Computed values

At the HSE06 with spin-orbit coupling where it matters, over all directions level, MgSb2I2 (R-3m) (carriers: electrons) shows an average electron effective mass of 0.36 m0.
In experiments on InN (P63mc), the density is 6.81 g/cm³ (298 K). In experiments on InN (wurtzite, P63mc), the cohesive energy is 3.98 eV per atom. According to r²SCAN, rock-salt InN (Fm-3m) has a calculated density of 8.48 g/cc, a ΔE vs. competing phases of 169 meV/atom and a crystal binding energy relative to isolated atoms of 3.52 eV/atom.
At the r²SCAN level, VS3 (P1, #1) shows a bulk elastic modulus of 24 GPa.
According to r²SCAN, the (11-20) Li4ZnGa2 surface (R-3m, #166) has a surface formation energy of 0.77 J m-2.